DFT results

We ran r2SCAN on r2SCAN+rVV10 geometries on reacted Si2Cl6 (split into Cl5Si2 (on Ni) and Cl (on Al and Ni)) on bare, unpassivated (110) NiAl (1.08 nm⁻² coverage) (remark: other products may be lower) and found that its work function (WF) of the surface with the adsorbed species is 5.08 eV. When V_O near the interface of m-HfO2 (001) over amorphous SiO2 (2.5 Å into the monoclinic HfO2 from interface 1, total charge 0, reaction: among the atoms of the O vacancy + H2, a step that breaks Hf-H and forms Hf-H and Hf-H) is calculated with r²SCAN (remark: one path at one site in one model; a more direct path may be much lower; the start was held apart, and is no minimum; a doubtful saddle; no saddle lies above both ends; not checked against measurements), the forward barrier height is 0.00 eV. We ran PBEsol ΔSCF on HSE06 geometries on a Si atom (bonded to 1 O at 1.68 Å and 3 Si at 2.36 to 2.39 Å; 1.7 Å from the defect's centre; 2.5 Å into the Si from the interface) at a regular Si-Si bond with added 2 H (charge 0; 1.3 Å into the Si from the interface) in a stack of SiO2/Si(001) (model 2) (remark: atoms' shifts narrowly missed their lab check; one small model of the interface; atoms move off their sites; the named bond stays whole, and another breaks; the frozen core made Si's shifts 12% too large in test molecules) and found that its Si 2p CLS vs. the average BE inside defect-free Si is 0.88 eV, its initial-state part of ΔE_B(Si 2p) w.r.t. the mean E_B of interior sites in the Si with the defect absent is 0.53 eV and its final-state component of the Si 2p CLS (vs. defect-free Si interior average) is 0.35 eV. When the dissociation of adsorbed SiH3SiH2SiH2 to adsorbed SiH3SiH2 and SiH2 on Si-terminated TiSi(210) (lattice constants b < c < a) is calculated with harmonic transition-state theory on rev-vdW-DF2 (remark: this method missed its lab check on barriers), the log10 of the reverse rate coefficient in s⁻¹ per surface site at 300 °C, for unit coverages of the reacting species is 5.5.